Computed values

r2SCAN predicts that TaRhPt2 in I4/mmm has a wavelength at the reflectance minimum of 610 nm and a dip reflectance of 49 %.
r2SCAN gives Sc2ZnGa3 in Fmmm a wavelength at the reflectance minimum of 510 nm and a dip reflectance of 49 %.
r2SCAN gives ZrTi4 in I4/m a wavelength at the reflectance minimum of 420 nm and a dip reflectance of 51 %.
r2SCAN gives Zr6Rh5Pd in Immm a wavelength at the reflectance minimum of 480 nm and a dip reflectance of 32 %.
r2SCAN predicts that HfCuSiAs in P4/nmm has a wavelength at the reflectance minimum of 650 nm and a dip reflectance of 44 %.
r2SCAN predicts that FeRhSi in P4/nmm has a wavelength at the reflectance minimum of 580 nm and a dip reflectance of 52 %.
r2SCAN predicts that Mn3AuN in Pm-3m has a wavelength at the reflectance minimum of 490 nm and a dip reflectance of 41 %.
r2SCAN gives PtBe12 in I4/mmm a wavelength at the reflectance minimum of 490 nm and a dip reflectance of 42 %.
r2SCAN+rVV10 gives CaMgBi2 in P4/nmm a wavelength at the reflectance minimum of 720 nm and a dip reflectance of 26 %.
r2SCAN predicts that YSc4Rh5 in P4/mmm has a wavelength at the reflectance minimum of 430 nm and a dip reflectance of 28 %.
r2SCAN predicts that Sc3AuAl3Sn2 in P-62m has a wavelength at the reflectance minimum of 420 nm and a dip reflectance of 46 %.
r2SCAN gives Sc8CTe3S3 in R-3m a wavelength at the reflectance minimum of 490 nm and a dip reflectance of 28 %.